Relaxed structures from a DFT study of these cases:
- a Si dangling bond (backed by two Si and one O) with B in place of the Si near the interface of HfO2/SiO2 on Si(001)
- a Si dangling bond (backed by two Si and one O) near the interface of HfO2/SiO2 on Si(001)

They can include metastable forms and reference structures, such as a clean host or a free molecule. Learned potentials proposed many of the starting structures, and made any amorphous part.

A periodic cell (BH3Hf33O130Si121, charge -2), relaxed in r2SCAN:
288
Lattice="10.8885 0 0 0 10.8885 0 1.0762 -0.3654 37.9438" pbc="T T T"
O 2.865 2.698 0.114
O 8.29 8.121 0.18
O 3.105 8.316 0.159
Si 4.032 3.835 0.301
Si 9.443 9.269 0.281
Si 1.628 1.67 0.413
Si 2.032 7.077 0.435
Si 7.144 7.006 0.5
Si 7.511 1.797 0.587
Si 9.178 3.569 0.625
B 3.855 9.148 0.921
Si 0.233 8.156 1.555
Si 2.914 10.846 1.571
Si 8.469 0.013 1.729
Si 5.672 2.769 1.664
Si 3.03 5.443 1.736
Si 5.538 8.261 1.711
Si 0.118 2.722 1.839
Si 8.275 5.397 1.786
Si 4.268 1.348 2.968
Si 9.769 6.785 2.996
Si 1.535 9.537 3.008
Si 7.002 9.558 3.042
Si 1.554 4.131 3.072
Si 4.351 6.796 3.14
Si 9.78 1.283 3.201
Si 6.921 4.099 3.164
Si 5.624 0.019 4.388
Si 2.926 2.712 4.362
Si 8.345 2.7 4.422
Si 0.202 5.473 4.429
Si 2.902 8.174 4.375
Si 8.385 8.158 4.353
Si 5.641 5.452 4.538
Si 0.251 10.83 4.495
Si 1.605 1.362 5.79
Si 6.982 1.359 5.776
Si 4.242 4.059 5.795
Si 9.723 4.077 5.769
Si 1.561 6.831 5.773
Si 7.055 6.827 5.804
Si 4.273 9.528 5.758
Si 9.724 9.481 5.785
Si 2.948 0.004 7.149
Si 8.36 -0.014 7.095
Si 0.207 2.719 7.116
Si 5.632 2.719 7.124
Si 2.903 5.456 7.115
Si 11.085 8.144 7.146
Si 5.654 8.182 7.122
Si 8.388 5.437 7.15
Si 4.31 1.369 8.514
Si 9.709 1.352 8.462
Si 1.554 4.105 8.48
Si 6.993 4.072 8.486
Si 4.285 6.799 8.475
Si 9.736 6.797 8.527
Si 1.564 9.514 8.486
Si 7.023 9.538 8.489
Si 11.049 -0.03 9.805
Si 8.343 2.699 9.829
Si 2.949 2.775 9.813
Si 5.64 5.437 9.839
Si 2.947 8.169 9.834
Si 5.688 0.012 9.85
Si 11.091 5.433 9.867
Si 8.36 8.171 9.854
Si 1.558 1.369 11.052
Si 9.678 4.073 11.179
Si 1.582 6.812 11.201
Si 6.984 6.806 11.201
Si 4.35 9.52 11.183
Si 9.698 9.53 11.247
Si 7.025 1.35 11.268
Si 4.311 4.094 11.252
Si 2.962 0.075 12.372
Si 11.057 2.643 12.402
Si 8.335 5.452 12.542
Si 5.672 2.722 12.628
Si 2.962 5.506 12.582
Si 5.675 8.169 12.606
Si 11.104 8.169 12.553
Si 8.329 -0.048 12.672
Si 1.523 4.03 13.685
Si 1.664 9.602 13.727
Si 4.27 1.307 13.903
Si 9.783 1.319 13.907
Si 9.725 6.807 13.905
Si 7.009 4.115 14.002
Si 4.248 6.913 14.03
Si 7 9.47 14.13
Si 2.618 2.511 15.037
Si 10.93 5.173 15.039
Si 0.557 0.183 15.142
Si 8.726 2.968 15.156
Si 3.277 8.771 15.195
Si 5.087 10.392 15.203
Si 5.85 5.759 15.284
Si 8.238 7.836 15.433
O 1.566 1.387 15.606
O 9.84 4.08 15.673
O 7.058 6.756 15.762
H 0.829 5.801 16.126
O 3.056 3.322 16.388
O 8.17 2.197 16.497
H 5.364 -0.064 16.606
O 11.199 10.255 16.559
O 5.122 5.396 16.707
O 2.493 8.655 16.68
O 8.908 8.093 16.933
Si 1.287 9.367 17.519
Si 2.592 3.378 17.931
O 6.474 3.543 17.916
Si 7.863 2.715 17.991
O 10.034 5.917 17.987
O 1.069 3.975 18.073
Si 5.311 4.648 18.111
Si 9.788 7.51 18.171
O 11.225 8.252 18.217
O 9.225 3.471 18.497
O 2.681 1.899 18.56
O 3.823 4.21 18.623
Si 10.502 4.495 18.63
O 1.961 10.261 18.698
O 7.47 1.492 18.952
O 5.934 5.577 19.291
Si 2.074 0.765 19.519
O 9.012 7.747 19.616
O 0.574 1.29 19.893
O 6.675 10.074 19.975
Si 7.544 0.547 20.243
O 10.721 4.744 20.208
O 9.139 0.256 20.438
Si 6.384 5.19 20.8
O 2.935 0.6 20.875
Si 10.396 1.041 21.053
O 7.829 4.536 21.078
Si 9.203 7.995 21.209
Hf 6.001 8.803 21.302
O 5.284 4.16 21.442
O 6.381 6.661 21.508
O 7.091 1.218 21.633
O 10.371 8.955 21.586
O 3.257 5.764 21.678
Hf 9.722 4.474 21.818
O 10.033 2.426 21.896
O 4.145 8.239 21.869
O 7.862 8.571 22.04
O 9.325 6.585 22.068
O 2.847 3.156 22.174
Si 3.893 4.371 22.204
O 1.55 7.7 22.158
O 11.041 0.288 22.339
Si 3.017 7.196 22.374
O 5.42 10.27 22.566
Hf 3.152 1.051 22.794
O 11.289 4.821 23.145
Hf 0.694 9.245 23.123
Hf 7.583 6.647 23.326
O 2.586 9.965 23.277
Hf 6.598 0.858 23.525
O 4.928 1.969 23.553
O 1.582 1.825 23.737
O 6.465 5.023 23.824
O 3.848 4.6 23.864
Hf 10.434 1.553 23.958
O 8.412 2.003 24
O 8.856 4.882 23.951
O 3.351 7.22 24.047
O 5.882 7.63 24.033
Hf 4.44 9.217 24.126
Hf 1.845 3.835 24.18
Hf 10.429 6.046 24.731
O 11.46 7.845 24.661
O 10.639 10.617 24.738
O 8.729 7.471 24.779
O 6.211 10.163 24.895
O 3.712 0.356 25.037
Hf 7.494 3.62 25.011
Hf 5.039 5.945 24.991
O 10.993 3.089 25.262
O 6.578 1.694 25.535
O 1.379 5.5 25.463
Hf 4.523 2.222 25.679
O 2.698 3.038 25.921
O 5.585 4.038 25.948
Hf 2.152 7.337 26.018
O 3.714 8.785 26.029
O 6.697 6.303 26.322
O 3.756 6.045 26.516
O 8.595 9.8 26.52
O 9.795 6.023 26.608
Hf 6.787 -0.215 26.757
Hf 8.297 7.622 26.776
Hf 10.514 10.439 26.792
O 1.452 0.798 26.859
O 7.996 3.784 26.901
O 1.277 9.142 26.869
Hf 3.027 10.501 26.892
O 9.924 1.475 27.037
Hf 0.939 2.736 27.164
O 4.711 0.924 27.34
O 6.512 8.827 27.556
Hf 6.508 4.945 27.889
O 9.973 7.978 28.015
O 1.938 6.926 28.075
O 7.27 1.164 28.188
O 10.384 3.942 28.205
O 2.229 3.825 28.334
Hf 8.872 2.52 28.373
O 4.89 3.74 28.493
Hf 3.387 5.495 28.509
O 8.024 6.2 28.547
Hf 9.956 5.884 28.746
O 5.227 6.43 28.849
O 2.761 9.751 28.865
O 10.616 10.36 28.878
Hf 0.832 8.539 28.979
Hf 5.591 1.917 29.178
O 0.919 1.899 29.354
O 7.296 3.5 29.397
Hf 5.776 8.36 29.381
O 5.413 10.518 29.644
O 3.724 1.54 29.88
O 11.061 6.965 30.115
Hf 2.353 3.001 30.209
O 9.272 1.905 30.27
O 2.896 5.147 30.395
O 7.388 8.236 30.369
Hf 3.609 10.399 30.506
Hf 10.896 0.517 30.585
O 9.54 4.685 30.754
O 4.407 8.505 30.875
O 0.911 9.388 30.891
O 5.849 2.53 31.231
Hf 7.924 3.268 31.39
O 1.945 0.89 31.594
O 1.056 3.709 31.672
Si 7.715 8.432 31.938
Si 10.576 4.523 31.976
O 3.507 3.41 32.074
O 7.067 4.954 32.066
O 9.174 7.869 32.202
Hf 11.167 7.893 32.15
O 9.88 0.125 32.28
O 2.397 7.236 32.253
O 7.464 9.98 32.31
Si 4.836 2.624 32.514
Hf 2.516 5.209 32.48
O 7.805 1.733 32.624
O 11.239 5.837 32.633
O 3.207 9.865 32.673
O 6.504 7.616 32.751
Si 8.407 0.276 32.927
O 4.26 1.138 32.868
O 4.728 5.974 32.943
Hf 4.064 7.984 32.935
Si 2.745 0.501 32.982
O 9.761 3.615 33.082
Si 6.379 5.962 33.092
O 5.44 3.331 33.852
O 11.191 8.737 33.94
O 1.919 0.793 34.3
O 2.472 5.266 34.441
O 8.257 0.087 34.546
O 7.195 5.854 34.496
Si 9.982 3.451 34.748
O 3.424 7.703 34.794
O 11.511 2.893 35.072
O 9.264 7.471 35.236
O 8.784 2.519 35.258
O 3.48 2.55 35.311
O 9.633 4.925 35.297
Si 5.108 2.807 35.385
Si 2.475 6.533 35.449
Si 10.753 8.156 35.379
O 6.192 1.576 35.511
Si 1.955 1.954 35.45
Si 8.48 6.074 35.487
Si 7.806 1.253 35.577
O 11.841 7.011 35.733
O 5.429 3.805 36.629
O 10.79 9.231 36.618
O 1.878 1.24 36.895
O 2.976 6.034 36.903
O 7.834 6.018 36.968
O 8.145 0.787 37.068
H 10.723 3.615 37.226

A periodic cell (BH3Hf33O130Si121, charge -1, net moment 1 μB), relaxed in r2SCAN:
288
Lattice="10.8885 0 0 0 10.8885 0 1.0762 -0.3654 37.9438" pbc="T T T"
O 2.862 2.699 0.116
O 8.288 8.122 0.181
O 3.101 8.315 0.157
Si 4.031 3.834 0.297
Si 9.441 9.27 0.276
Si 1.623 1.671 0.408
Si 2.028 7.075 0.43
Si 7.142 7.006 0.493
Si 7.51 1.796 0.578
Si 9.178 3.572 0.615
B 3.853 9.15 0.91
Si 0.231 8.156 1.551
Si 2.91 10.848 1.566
Si 8.467 0.014 1.725
Si 5.671 2.768 1.659
Si 3.028 5.443 1.732
Si 5.537 8.262 1.704
Si 0.115 2.726 1.836
Si 8.276 5.398 1.781
Si 4.267 1.347 2.963
Si 9.768 6.786 2.991
Si 1.533 9.536 3.003
Si 6.999 9.56 3.035
Si 1.552 4.133 3.068
Si 4.35 6.796 3.134
Si 9.779 1.285 3.196
Si 6.922 4.099 3.159
Si 8.383 8.159 4.35
Si 5.623 0.02 4.385
Si 2.925 2.713 4.359
Si 8.345 2.701 4.424
Si 0.201 5.475 4.427
Si 2.902 8.173 4.375
Si 5.641 5.454 4.534
Si 0.251 10.832 4.492
Si 1.603 1.364 5.787
Si 6.98 1.36 5.774
Si 4.241 4.062 5.791
Si 9.723 4.081 5.768
Si 1.558 6.832 5.772
Si 7.053 6.829 5.8
Si 4.272 9.53 5.755
Si 9.722 9.484 5.782
Si 2.946 0.007 7.149
Si 8.358 -0.012 7.096
Si 0.206 2.722 7.118
Si 5.63 2.722 7.124
Si 2.902 5.458 7.116
Si 11.083 8.147 7.146
Si 5.653 8.183 7.123
Si 8.387 5.441 7.151
Si 4.308 1.372 8.513
Si 9.709 1.355 8.462
Si 1.553 4.108 8.48
Si 6.991 4.075 8.486
Si 4.284 6.801 8.476
Si 9.735 6.801 8.527
Si 1.561 9.518 8.485
Si 7.021 9.54 8.489
Si 11.048 -0.027 9.809
Si 8.341 2.702 9.832
Si 2.948 2.777 9.817
Si 5.639 5.44 9.842
Si 2.944 8.172 9.836
Si 5.687 0.017 9.852
Si 11.091 5.437 9.869
Si 8.359 8.173 9.858
Si 1.555 1.373 11.056
Si 9.676 4.078 11.18
Si 1.579 6.816 11.204
Si 6.982 6.811 11.205
Si 4.347 9.526 11.183
Si 7.022 1.354 11.27
Si 4.309 4.098 11.256
Si 9.697 9.533 11.25
Si 2.961 0.08 12.379
Si 11.055 2.649 12.409
Si 5.67 2.725 12.635
Si 2.959 5.509 12.587
Si 8.333 5.457 12.55
Si 5.673 8.175 12.611
Si 11.102 8.172 12.56
Si 8.325 -0.043 12.678
Si 1.52 4.035 13.692
Si 1.662 9.606 13.732
Si 4.27 1.31 13.91
Si 9.781 1.324 13.912
Si 9.724 6.812 13.914
Si 7.008 4.119 14.008
Si 4.246 6.916 14.033
Si 6.996 9.476 14.136
Si 2.617 2.514 15.045
Si 10.929 5.179 15.05
Si 0.554 0.187 15.148
Si 8.725 2.973 15.165
Si 3.274 8.773 15.202
Si 5.085 10.397 15.215
Si 5.848 5.764 15.29
Si 8.233 7.843 15.44
O 1.564 1.391 15.612
O 9.838 4.085 15.681
O 7.055 6.761 15.767
H 0.829 5.806 16.136
O 3.055 3.33 16.391
O 8.169 2.201 16.504
H 5.36 -0.06 16.619
O 11.193 10.255 16.56
O 5.117 5.4 16.71
O 2.488 8.654 16.682
O 8.902 8.101 16.94
Si 1.281 9.366 17.519
Si 2.589 3.387 17.933
O 6.469 3.547 17.922
Si 7.86 2.723 17.997
O 10.024 5.923 17.991
O 1.065 3.982 18.072
Si 5.307 4.654 18.113
Si 9.782 7.516 18.175
O 11.22 8.255 18.223
O 9.221 3.478 18.505
O 2.677 1.907 18.561
O 3.819 4.217 18.629
Si 10.499 4.502 18.629
O 1.957 10.263 18.694
O 7.469 1.5 18.96
O 5.933 5.585 19.291
Si 2.064 0.769 19.508
O 9.007 7.756 19.622
O 0.564 1.294 19.886
O 6.669 10.085 19.986
O 10.724 4.752 20.208
Si 7.537 0.56 20.251
O 9.129 0.264 20.461
Si 6.383 5.198 20.798
O 2.926 0.6 20.866
Si 10.396 1.048 21.055
O 7.829 4.548 21.083
Si 9.2 8.004 21.213
Hf 6.001 8.809 21.305
O 5.285 4.166 21.441
O 6.378 6.67 21.508
O 7.072 1.233 21.64
O 10.364 8.967 21.596
O 3.256 5.774 21.667
Hf 9.723 4.481 21.813
O 10.036 2.432 21.902
O 4.148 8.248 21.89
O 7.857 8.578 22.047
O 9.326 6.594 22.073
O 2.846 3.161 22.169
Si 3.889 4.38 22.193
O 1.55 7.71 22.156
O 11.058 0.298 22.336
Si 3.015 7.2 22.374
O 5.4 10.288 22.572
Hf 3.143 1.05 22.774
O 11.292 4.829 23.144
Hf 0.694 9.251 23.125
Hf 7.584 6.647 23.323
O 2.588 9.972 23.287
Hf 6.579 0.867 23.525
O 4.899 1.97 23.574
O 1.594 1.83 23.738
O 6.47 5.022 23.822
O 3.842 4.613 23.852
Hf 10.438 1.559 23.954
O 8.411 1.997 24.004
O 8.861 4.882 23.951
O 3.348 7.221 24.049
O 5.883 7.629 24.04
Hf 4.443 9.21 24.122
Hf 1.845 3.845 24.174
Hf 10.431 6.05 24.73
O 11.463 7.846 24.663
O 10.636 10.621 24.733
O 8.729 7.467 24.782
O 6.224 10.165 24.887
Hf 7.506 3.623 25.011
Hf 5.042 5.939 24.986
O 3.719 0.351 25.058
O 11.001 3.088 25.26
O 6.58 1.69 25.538
O 1.38 5.498 25.465
Hf 4.541 2.214 25.711
O 2.718 3.029 25.902
O 5.589 4.027 25.933
Hf 2.159 7.333 26.012
O 3.718 8.788 26.028
O 6.701 6.292 26.325
O 3.761 6.039 26.511
O 8.607 9.788 26.52
O 9.793 6.016 26.607
Hf 6.824 -0.221 26.75
O 1.459 0.793 26.848
Hf 8.303 7.603 26.778
Hf 10.527 10.439 26.789
O 7.999 3.776 26.903
O 1.284 9.138 26.868
Hf 3.024 10.491 26.902
O 9.927 1.471 27.035
Hf 0.944 2.733 27.162
O 4.693 0.913 27.348
O 6.495 8.841 27.549
Hf 6.513 4.935 27.892
O 9.976 7.964 28.02
O 1.95 6.925 28.073
O 7.268 1.157 28.183
O 10.392 3.935 28.201
O 2.243 3.814 28.323
Hf 8.88 2.515 28.378
O 4.909 3.698 28.462
Hf 3.385 5.491 28.503
O 8.027 6.192 28.547
Hf 9.959 5.875 28.755
O 5.23 6.414 28.847
O 2.772 9.747 28.866
O 10.623 10.353 28.872
Hf 0.835 8.531 28.981
Hf 5.602 1.904 29.206
O 0.925 1.891 29.344
O 7.305 3.491 29.403
Hf 5.773 8.353 29.382
O 5.418 10.518 29.657
O 3.729 1.536 29.888
O 11.073 6.953 30.112
Hf 2.355 2.995 30.209
O 9.281 1.898 30.269
O 2.906 5.132 30.387
O 7.389 8.23 30.359
Hf 3.612 10.395 30.515
Hf 10.901 0.509 30.585
O 9.546 4.684 30.746
O 4.408 8.498 30.87
O 0.915 9.381 30.886
O 5.852 2.524 31.237
Hf 7.933 3.265 31.399
O 1.944 0.884 31.593
O 1.058 3.706 31.666
Si 7.718 8.423 31.931
Si 10.58 4.522 31.972
O 3.507 3.402 32.074
O 7.068 4.947 32.063
O 2.402 7.23 32.248
O 9.178 7.859 32.19
Hf 11.171 7.888 32.153
O 9.884 0.114 32.275
O 7.469 9.97 32.304
Si 4.835 2.617 32.518
Hf 2.521 5.204 32.481
O 7.81 1.722 32.618
O 11.243 5.833 32.632
O 6.505 7.608 32.742
O 3.205 9.859 32.671
Si 8.411 0.264 32.925
O 4.259 1.129 32.865
O 4.728 5.967 32.94
Hf 4.067 7.978 32.938
Si 2.743 0.494 32.983
O 9.757 3.612 33.071
Si 6.379 5.955 33.089
O 5.441 3.325 33.852
O 11.191 8.733 33.937
O 1.917 0.787 34.3
O 2.471 5.26 34.439
O 8.258 0.078 34.542
O 7.194 5.851 34.492
Si 9.98 3.446 34.741
O 3.424 7.697 34.792
O 11.51 2.89 35.061
O 8.781 2.514 35.247
O 9.264 7.468 35.231
O 3.479 2.544 35.308
O 9.632 4.921 35.288
Si 1.953 1.952 35.446
Si 5.108 2.8 35.386
Si 2.474 6.528 35.448
Si 10.752 8.153 35.378
O 6.192 1.568 35.509
Si 8.481 6.071 35.482
Si 7.807 1.247 35.57
O 11.841 7.007 35.731
O 5.429 3.8 36.627
O 10.789 9.229 36.614
O 1.872 1.243 36.894
O 2.976 6.028 36.9
O 7.836 6.013 36.963
O 8.149 0.783 37.062
H 10.725 3.615 37.216

A periodic cell (BH3Hf33O130Si121, charge +1, net moment 1 μB), relaxed in r2SCAN:
288
Lattice="10.8885 0 0 0 10.8885 0 1.0762 -0.3654 37.9438" pbc="T T T"
O 2.865 2.697 0.164
O 8.291 8.124 0.226
O 3.103 8.306 0.175
Si 9.447 9.267 0.247
Si 4.038 3.83 0.271
Si 1.618 1.669 0.382
Si 2.029 7.057 0.395
Si 7.518 1.79 0.537
Si 7.149 6.993 0.465
Si 9.191 3.574 0.584
B 3.86 9.147 0.895
Si 0.237 8.149 1.539
Si 5.684 2.762 1.646
Si 2.909 10.85 1.559
Si 8.474 0.014 1.71
Si 3.034 5.435 1.723
Si 5.55 8.251 1.696
Si 0.115 2.724 1.828
Si 8.288 5.389 1.77
Si 4.279 1.341 2.944
Si 9.778 6.779 2.972
Si 1.538 9.527 2.987
Si 7.008 9.559 3.015
Si 1.558 4.127 3.05
Si 6.933 4.092 3.142
Si 4.352 6.79 3.115
Si 9.783 1.282 3.179
Si 8.392 8.154 4.345
Si 5.632 0.015 4.381
Si 2.934 2.707 4.355
Si 8.353 2.695 4.435
Si 0.208 5.468 4.422
Si 2.908 8.166 4.384
Si 5.649 5.447 4.528
Si 0.257 10.826 4.488
Si 4.285 9.527 5.75
Si 6.985 1.349 5.772
Si 1.61 1.357 5.778
Si 4.251 4.057 5.782
Si 9.736 4.077 5.766
Si 1.563 6.82 5.769
Si 7.059 6.821 5.79
Si 9.731 9.478 5.773
Si 8.366 -0.02 7.109
Si 0.218 2.714 7.13
Si 5.639 2.715 7.135
Si 2.911 5.448 7.127
Si 5.663 8.175 7.133
Si 2.953 0 7.157
Si 8.394 5.436 7.16
Si 11.089 8.14 7.154
Si 9.719 1.345 8.468
Si 4.316 1.364 8.517
Si 1.565 4.098 8.489
Si 7 4.068 8.491
Si 4.296 6.79 8.481
Si 9.744 6.793 8.531
Si 1.568 9.51 8.488
Si 7.029 9.53 8.497
Si 11.059 -0.038 9.831
Si 2.958 2.768 9.842
Si 5.696 0.01 9.87
Si 8.349 2.691 9.854
Si 5.65 5.432 9.864
Si 11.1 5.429 9.887
Si 2.951 8.163 9.854
Si 8.368 8.161 9.882
Si 1.565 1.361 11.073
Si 9.685 4.07 11.194
Si 1.588 6.807 11.216
Si 6.99 6.801 11.225
Si 4.355 9.518 11.193
Si 7.029 1.344 11.288
Si 4.321 4.089 11.274
Si 9.707 9.522 11.267
Si 2.97 0.069 12.414
Si 11.064 2.64 12.441
Si 8.341 5.445 12.589
Si 2.967 5.502 12.611
Si 5.682 8.169 12.64
Si 11.112 8.159 12.587
Si 8.331 -0.054 12.704
Si 5.681 2.715 12.668
Si 1.53 4.031 13.712
Si 1.671 9.59 13.754
Si 4.283 1.298 13.94
Si 9.788 1.309 13.93
Si 9.737 6.801 13.939
Si 7.014 4.106 14.041
Si 4.251 6.91 14.051
Si 7.003 9.47 14.162
Si 2.624 2.512 15.079
Si 10.945 5.171 15.088
Si 0.56 0.17 15.181
Si 8.732 2.949 15.207
Si 3.278 8.763 15.242
Si 5.846 5.756 15.328
Si 5.099 10.392 15.258
Si 8.247 7.835 15.476
O 1.568 1.381 15.607
O 9.851 4.068 15.675
O 7.063 6.753 15.761
H 0.854 5.799 16.163
O 3.051 3.336 16.406
O 8.186 2.168 16.527
O 11.203 10.232 16.573
H 5.382 -0.063 16.656
O 5.093 5.42 16.727
O 2.489 8.64 16.7
O 8.915 8.095 16.953
Si 1.285 9.352 17.56
O 6.484 3.57 17.848
Si 7.855 2.723 18.019
Si 2.588 3.381 17.964
O 10.027 5.909 17.974
O 1.066 3.979 18.075
Si 5.313 4.652 18.13
Si 9.785 7.496 18.205
O 11.225 8.234 18.233
O 9.225 3.472 18.499
O 2.678 1.889 18.55
O 3.829 4.203 18.638
Si 10.5 4.498 18.653
O 1.968 10.259 18.705
O 7.414 1.526 18.981
O 5.952 5.573 19.292
Si 2.072 0.767 19.532
O 8.999 7.738 19.625
O 0.572 1.292 19.887
O 6.665 10.084 19.981
O 10.725 4.764 20.216
Si 7.529 0.558 20.26
O 9.13 0.283 20.412
Si 6.392 5.201 20.812
O 2.941 0.597 20.874
Si 10.388 1.051 21.049
O 7.836 4.542 21.074
Si 9.2 8.006 21.221
Hf 5.999 8.819 21.322
O 5.288 4.168 21.438
O 6.389 6.678 21.503
O 10.377 8.968 21.559
O 7.087 1.219 21.655
O 3.259 5.772 21.66
Hf 9.72 4.482 21.833
O 10.032 2.437 21.89
O 4.146 8.247 21.872
O 9.326 6.598 22.076
O 1.55 7.708 22.145
O 7.865 8.59 22.051
O 2.856 3.157 22.166
Si 3.893 4.38 22.194
O 11.032 0.294 22.331
Si 3.015 7.199 22.366
O 5.387 10.3 22.578
Hf 3.155 1.051 22.792
O 11.296 4.832 23.141
Hf 0.692 9.247 23.114
Hf 7.586 6.658 23.332
O 2.581 9.971 23.282
Hf 6.581 0.866 23.542
O 4.908 1.98 23.584
O 1.59 1.828 23.728
O 6.473 5.03 23.814
O 3.842 4.618 23.85
O 8.863 4.883 23.944
Hf 10.436 1.555 23.954
O 8.411 2.003 24.003
O 3.348 7.225 24.041
O 5.881 7.638 24.028
Hf 4.435 9.212 24.124
Hf 1.847 3.843 24.171
Hf 10.434 6.049 24.731
O 11.465 7.844 24.653
O 10.636 10.618 24.728
O 8.735 7.471 24.783
O 6.22 10.163 24.892
O 3.716 0.355 25.047
Hf 7.506 3.626 25.007
Hf 5.041 5.944 24.979
O 11.001 3.091 25.253
O 6.584 1.689 25.547
O 1.383 5.497 25.463
Hf 4.545 2.221 25.718
O 2.717 3.028 25.897
O 5.59 4.031 25.925
Hf 2.157 7.334 26.005
O 3.716 8.79 26.026
O 6.703 6.291 26.316
O 3.762 6.042 26.506
O 8.606 9.787 26.518
O 9.793 6.012 26.605
Hf 6.821 -0.229 26.754
O 1.455 0.795 26.845
Hf 8.302 7.604 26.777
Hf 10.524 10.44 26.781
O 7.998 3.774 26.901
O 1.28 9.136 26.861
Hf 3.019 10.493 26.894
O 9.926 1.472 27.027
Hf 0.94 2.734 27.152
O 4.689 0.908 27.346
O 6.501 8.827 27.547
Hf 6.51 4.933 27.883
O 9.974 7.959 28.019
O 1.941 6.918 28.067
O 7.268 1.15 28.187
O 10.39 3.931 28.202
O 2.242 3.809 28.319
Hf 8.877 2.512 28.369
O 4.906 3.684 28.447
Hf 3.378 5.49 28.489
O 8.024 6.187 28.544
Hf 9.956 5.872 28.745
O 5.226 6.403 28.843
O 2.768 9.738 28.855
O 10.621 10.351 28.867
Hf 0.834 8.53 28.969
Hf 5.6 1.899 29.193
O 0.924 1.887 29.346
O 7.299 3.486 29.398
Hf 5.777 8.34 29.375
O 5.412 10.496 29.643
O 3.732 1.525 29.895
O 11.068 6.955 30.116
Hf 2.357 2.986 30.198
O 9.274 1.894 30.269
O 2.907 5.131 30.382
O 7.392 8.219 30.359
Hf 3.609 10.381 30.499
Hf 10.899 0.507 30.575
O 9.541 4.676 30.749
O 4.408 8.483 30.869
O 0.924 9.379 30.88
O 5.857 2.51 31.235
Hf 7.931 3.256 31.382
O 1.946 0.881 31.595
O 1.063 3.705 31.661
Si 7.717 8.424 31.927
Si 10.583 4.518 31.964
O 3.509 3.4 32.071
O 7.072 4.939 32.064
Hf 11.168 7.881 32.124
O 2.401 7.228 32.249
O 9.176 7.866 32.208
O 9.886 0.106 32.272
O 7.46 9.972 32.298
Si 4.836 2.613 32.506
Hf 2.52 5.202 32.457
O 7.816 1.728 32.637
O 11.241 5.83 32.63
O 6.505 7.607 32.744
O 3.217 9.856 32.672
Si 8.411 0.261 32.909
O 4.26 1.137 32.894
O 4.729 5.962 32.94
Hf 4.071 7.975 32.918
Si 2.749 0.489 32.976
O 9.771 3.603 33.074
Si 6.379 5.954 33.076
O 5.442 3.326 33.846
O 11.213 8.717 33.932
O 1.925 0.779 34.302
O 2.463 5.246 34.432
O 8.265 0.067 34.535
O 7.197 5.846 34.489
Si 9.987 3.44 34.726
O 3.432 7.692 34.796
O 11.514 2.887 35.08
O 3.486 2.539 35.341
O 8.799 2.508 35.27
O 9.639 4.909 35.299
O 9.276 7.461 35.252
Si 1.957 1.95 35.428
Si 5.113 2.795 35.362
Si 2.48 6.52 35.419
Si 10.769 8.138 35.357
Si 7.813 1.241 35.543
O 6.2 1.572 35.52
Si 8.488 6.06 35.456
O 11.857 7.009 35.767
O 5.431 3.792 36.623
O 10.788 9.224 36.606
O 1.869 1.243 36.892
O 2.991 6.009 36.884
O 8.147 0.768 37.049
O 7.845 6.004 36.954
H 10.766 3.64 37.207
